Compound & Symmetry & Case & Functional & Remark & Result \\
\hline
film of TaIr₃(110) [Pm-3m] on LaAlO₃(10-14) [R-3c] & - & - & r2SCAN+rVV10 & this method failed a lab check: work of separation & ideal work of separation (W_sep) 2.65 J/m2 \\
SiSe₂(010) [Ibam]/Ca₄P₂O(101) [I4/mmm] junction & - & - & r2SCAN+rVV10 with HSE06 band edges & - & VBO (SiSe₂ relative to Ca₄P₂O) -2.09 eV; CBO (SiSe₂ relative to Ca₄P₂O) -1.47 eV \\
interface of InₓGa₁₋ₓAs (x = 0.6875) with InₓAl₁₋ₓAs (x = 0.3125), coherently strained to (001)-oriented In₀.₇₅Al₀.₂₅As & - & - & HSE06+SOC & - & CBO (In₀.₃₁₂₅Al₀.₆₈₇₅As relative to In₀.₆₈₇₅Ga₀.₃₁₂₅As) 0.871 eV; VBO (In₀.₆₈₇₅Ga₀.₃₁₂₅As relative to In₀.₃₁₂₅Al₀.₆₈₇₅As) 0.221 eV; calculated band gap of In₀.₆₈₇₅Ga₀.₃₁₂₅As 0.405 eV; calculated band gap of In₀.₃₁₂₅Al₀.₆₈₇₅As 1.50 eV \\
film of Y₄C₅(110) [Pbam] on CaSO₄(010) [Cmcm] & - & - & r2SCAN+rVV10 & this method failed a lab check: work of separation & ideal work of separation (W_sep) 0.596 J/m2 \\
Lu2AgGa3 & P3m1 & (10-13) surface & DFT-r2SCAN & - & E_surf 1.31 J/m2 \\
NaCl(100) [Fm-3m]/Sm₂O₂S(01-11) [P-3m1] junction & - & - & r2SCAN+rVV10 with HSE06 band edges & 4f levels left out & VBO (NaCl relative to Sm₂O₂S) -2.38 eV; CBO (NaCl relative to Sm₂O₂S) 0.373 eV \\
film of Ba₃SnO(100) [Pm-3m] on Y₃Ge₅(001) [Fdd2] & - & - & r2SCAN+rVV10 & - & ideal work of separation (W_sep) 1.35 J/m2; shortest nearest-neighbour distance across the interface 3.16 angstrom; contact potential -1.79 eV \\
film of BaS(100) [Fm-3m] on LaBr₃(11-20) [P6₃/m] & - & - & r2SCAN+rVV10 & - & ideal work of separation (W_sep) 0.193 J/m2; shortest nearest-neighbour distance across the interface 3.41 angstrom; dipole potential step across the interface -0.139 eV \\